{"compound": "NbC", "space_group": "Fm-3m", "method": "r²SCAN", "Bader charge of Nb (on the site beside 6 C) [e]": 1.83, "Bader charge of C (on the site beside 6 Nb) [e]": -1.83}